First-principles data

Crystal & Symmetry & Case & Functional & Theoretical band gap [eV] \\
\hline
Y2ZrAg3 & P-3m1 & - & r2SCAN & 0.00 \\
SiCl3 & R-3 & at p = 4 GPa & HSE06+D3 & 6.04 \\